Simulation summary

r²SCAN predicts that Ti2NbC3 [P-3m1, trigonal] has an E_f of -0.95 eV atom⁻¹.